Simulation summary

According to r²SCAN+rVV10, NiCu (space group #65) has a mean Fermi velocity of 3.374 10⁵ m/s.
According to LDA (VWN), LiMg (space group #123) (on the lattice of LiBi) (remark: doubtful) has a mean Fermi velocity of 9.215 10⁵ m/s.
At the GGA-PBEsol level, hcp La (remark: doubtful) shows a mean Fermi velocity of 3.382 10⁵ m/s.
At the AM05 level, ZrN (space group #194) (remark: doubtful) shows a mean Fermi velocity of 4.822 10⁵ m/s.
According to r²SCAN, CuNi3 (space group Pm-3m) (at 6 GPa) has a mean Fermi velocity of 3.591 10⁵ m/s and a largest spin moment on one atom of 0.601 μB.
According to LDA, AgGaOSe (space group #160) (remark: doubtful) has a mean Fermi velocity of 4.558 10⁵ m/s.
At the r²SCAN level, MoSiC2 (space group #156) (+2% biaxial strain in the (10-10) plane) shows a mean Fermi velocity of 3.638 10⁵ m/s, an energy relative to the unstrained cell of 12.92 meV/atom and a mean in-plane stress, positive in tension of 8.640 GPa.
At the r²SCAN level, TiCoIrAl (space group #47) (+2% biaxial strain in the (010) plane) shows a mean Fermi velocity of 4.743 10⁵ m/s.
At the r²SCAN level, InNaSe (space group P4/mmm) shows a mean Fermi velocity of 6.491 10⁵ m/s.
At the GGA-PBEsol level, AgSn (space group P3m1) shows a mean Fermi velocity of 10.98 10⁵ m/s.
At the GGA-PBEsol level, HfZrN2 (space group #187) (+2.4% biaxial strain in the (0001) plane) (remark: doubtful) shows a mean Fermi velocity of 4.683 10⁵ m/s.
At the GGA-PBE level, L10 AuCu (remark: doubtful) shows a mean Fermi velocity of 9.385 10⁵ m/s.